DFT results

* PbBeSiO4 [Cm]: HSE06 calculated E_g^dir 5.51 eV, calculated fundamental gap including spin–orbit effects 4.88 eV, calculated minimum direct band gap with spin-orbit coupling 5.04 eV
* Ga3FeNb2 [P63/mmc, No. 194]: r2SCAN logarithmic volume derivative of the magnetic moment 1.11, bulk modulus under hydrostatic loading 166 GPa
* AlRu2Si [Fm-3m, No. 225]: r2SCAN free-carrier plasma energy without interband screening 6.74 eV, lowest plasmon excitation energy 1.74 eV, transparency window width above the plasmon energy 0.00 eV, solar absorptivity of the opaque material 43 %, daylight transmittance of a 10 nm film 52 %, average imaginary part of the interband relative permittivity (800–2500 nm) 2.2
* LaInAs [P4/nmm]: r2SCAN+rVV10 free-carrier plasma energy without interband screening 4.68 eV, lowest principal unscreened plasma frequency 2.23 eV, lowest plasmon excitation energy 12.73 eV, solar absorptivity of the opaque material 49 %, daylight transmittance of a 10 nm film 44 %, spectral width of the hyperbolic regime 0.51 eV
* PrC6N9 [Cmcm, No. 63]: r2SCAN (remark: 4f levels left out) calculated E_g^dir 4.01 eV
* Ag3MgBa4 [Pmm2, No. 25]: r2SCAN cell volume per atom 38 Å^3/atom
* PtPd4Co [C2/m, No. 12]: r2SCAN density of states at the Fermi energy including spin-orbit interaction 0.84 per eV per atom
* Al3Ni2Y [Cmcm, No. 63]: r2SCAN average imaginary part of the interband relative permittivity (800–2500 nm) 30